Compound & System & Method & Remark & Result \\
\hline
free-standing SnO$_{2}$(110) thin film (rutile, P42/mnm, 6 cation layers) & 2×1 cell, bare, doped with 2 In for Sn and 1 O vacancy per 43 Å² cell, dopants in the second cation layer & one-shot HSE06 on r2SCAN+rVV10 orbitals and geometries & not checked against measurements & solution energy (taking up bixbyite In2O3 and giving off rutile SnO2) 1.021 eV per In \\
freestanding ZrO$_{2}$ membrane with (001) faces and 6 cation layers, derived from the monoclinic P21/c polymorph & 2×1 cell, bare, doped with 2 In for Zr and 1 O vacancy per 54 Å² cell, dopants in the outermost cation layer & PBEsol on r2SCAN+rVV10 geometries & not checked against measurements & solution energy (taking up bixbyite In2O3 and giving off monoclinic ZrO2) 0.142 eV per In; change on doping in the vacuum-level step (face near the dopants minus far face) -0.48 eV \\
a free-standing (100) film of 6 cation layers cut from polar orthorhombic (Pca21) HfO2 & polar axis c, 1×2 cell, bare, doped with 2 In for Hf and 1 O vacancy per 51 Å² cell, dopants in the middle layers & r2SCAN+rVV10 & not checked against measurements; the doped film is only metastable; includes a rearrangement of a face & solution energy (taking up bixbyite In2O3 and giving off monoclinic HfO2) 0.887 eV per In; magnitude of the change on doping in the vacuum-level step 0.38 eV \\